Calculated properties

DFT (PBEsol) run on polar orthorhombic (Pca21) Hf₀.₅Zr₀.₅O₂ with Sc on 9.38% of the cation sites and V on 9.38% of the cation sites, stress-free, Hf₁₃Zr₁₃Sc₃V₃O₆₄ SQS supercell, one configuration finished: average clamped static dielectric constant = 32.3, low-frequency dielectric constant along [100], the long axis, at constant strain = 27.4, static relative permittivity εr along the b axis at constant strain = 36.4, static relative permittivity εr along the polar c-axis at constant strain = 33.0